According to WC, CsPbInBrCl5 (P1) (remark: doubtful: it includes the strain energy of another functional's geometry) has an alloy formation enthalpy from the P312 parent compounds CsPbInCl6 and CsPbInBr6 of -1.645 meV atom⁻¹.